Computed values

With r2SCAN, we obtain for Mg<sub>2</sub>Pd<sub>5</sub>As (Pbam, No. 55) a bulk modulus B of 137 GPa.
With r2SCAN, we obtain for Ta<sub>5</sub>Mn<sub>4</sub>P<sub>4</sub> (I4/m, No. 87) a bulk modulus B of 206 GPa.
With r2SCAN, we obtain for CuAl (Pnma, No. 62) a bulk modulus B of 124 GPa.
Calculations on Ca<sub>2</sub>Ni<sub>3</sub>CuP<sub>4</sub> (P-4m2, No. 115) with r2SCAN yield a bulk modulus B of 120 GPa.
With r2SCAN, we obtain for Pd<sub>2</sub>Au<sub>3</sub>In<sub>3</sub> (P-62m, No. 189) a bulk modulus B of 119 GPa.
Calculations on BaCoIn<sub>3</sub> (Pm-3m, No. 221) with r2SCAN yield a bulk modulus B of 54 GPa.
Calculations on Y<sub>2</sub>MnPt<sub>3</sub>Ge<sub>4</sub> (P-4m2, No. 115) with r2SCAN yield a bulk modulus B of 130 GPa.
Calculations on AuSnF6 (P-1) with r2SCAN+rVV10 yield a bulk modulus B of 36 GPa.
With r2SCAN+U, we obtain for SrCa7Mn5Ti3O23 (P1) a bulk modulus B of 168 GPa.
Calculations on rocksalt AgBr with r2SCAN yield a bulk modulus B of 46 GPa. Experimentally, it has a bulk modulus of 40.5 GPa.
With r2SCAN, we obtain for Tm<sub>6</sub>Zn<sub>23</sub> (Fm-3m, No. 225) a bulk modulus B of 90 GPa.
Calculations on Y<sub>3</sub>Sc<sub>2</sub>Sb<sub>3</sub> (P6<sub>3</sub>/mcm, No. 193) with r2SCAN+rVV10 yield a bulk modulus B of 74 GPa.
With r2SCAN+rVV10, we obtain for C12H10N4O2 (P21/c) a bulk modulus B of 17 GPa.
With r2SCAN, we obtain for LaIrPdP<sub>2</sub> (P4/nmm, No. 129) a bulk modulus B of 157 GPa.
Calculations on YbNi4As2 (P42/mnm) with r2SCAN yield a bulk modulus B of 151 GPa.
Calculations on Mg<sub>3</sub>ScS<sub>4</sub> (Cmmm, No. 65) with r2SCAN yield a bulk modulus B of 76 GPa.
Calculations on ordered SnSe<sub>0.8</sub>S<sub>0.2</sub> (C2/m, No. 12) with r2SCAN+rVV10 yield a bulk modulus B of 56 GPa.
With r2SCAN+rVV10, we obtain for AuSiTe (Pnma, No. 62) a bulk modulus B of 38 GPa.
Calculations on CaSi(BO<sub>3</sub>)<sub>2</sub> (R-3, No. 148) with r2SCAN yield a bulk modulus B of 154 GPa.
With r2SCAN, we obtain for ScPt5Al2 (I4/mmm) a bulk modulus B of 210 GPa.
With r2SCAN, we obtain for Zr<sub>3</sub>Ir<sub>2</sub>CuGa<sub>2</sub>Al (Amm2, No. 38) a bulk modulus B of 162 GPa.
With r2SCAN+U, we obtain for CuMn<sub>2</sub>O<sub>4</sub> (Imma, No. 74) a bulk modulus B of 164 GPa. In the lab, CuMn2O4 (Fd-3m) shows a bulk modulus of 198 GPa.
With r2SCAN, we obtain for Ba3SrMg2Te2O12 (R3m) a bulk modulus B of 128 GPa.
With r2SCAN, we obtain for Y<sub>6</sub>RuRh<sub>5</sub> (Cmmm, No. 65) a bulk modulus B of 118 GPa.